Simulation summary

chalcopyrite AlCuS2, temperature: 300, mass of: Al, mass: 69.7 by Boltzmann equation in r2SCAN, with Al's mass set to 69.7 -> mean lattice thermal conductivity at 300 K by the Boltzmann equation in r2SCAN, with one element's mass changed 9.77 W/(m K), lattice thermal conductivity in its best direction at 300 K by the Boltzmann equation in r2SCAN, with one element's mass changed 10.24 W/(m K), lattice thermal conductivity in its worst direction at 300 K by the Boltzmann equation in r2SCAN, with one element's mass changed 9.53 W/(m K), ratio of the best direction's lattice thermal conductivity to the worst's at 300 K by the Boltzmann equation in r2SCAN, with one element's mass changed 1.07, mean lattice thermal conductivity with one isotope of each element at 300 K by the Boltzmann equation in r2SCAN, with one element's mass changed 9.81 W/(m K), mean width of the phonons, as a share of their frequency, at 300 K by the Boltzmann equation in r2SCAN, with one element's mass changed 3.2 %
β-PtO2, temperature: 300, grain: 20, mass of: Pt, mass: 72.6 by Boltzmann equation in r2SCAN, with Pt's mass set to 72.6 -> mean lattice thermal conductivity at 300 K by the Boltzmann equation in r2SCAN, with one element's mass changed 90.52 W/(m K), lattice thermal conductivity in its best direction at 300 K by the Boltzmann equation in r2SCAN, with one element's mass changed 128.08 W/(m K), lattice thermal conductivity in its worst direction at 300 K by the Boltzmann equation in r2SCAN, with one element's mass changed 70.57 W/(m K), ratio of the best direction's lattice thermal conductivity to the worst's at 300 K by the Boltzmann equation in r2SCAN, with one element's mass changed 1.81, mean lattice thermal conductivity with one isotope of each element at 300 K by the Boltzmann equation in r2SCAN, with one element's mass changed 91.35 W/(m K), mean width of the phonons, as a share of their frequency, at 300 K by the Boltzmann equation in r2SCAN, with one element's mass changed 0.4 %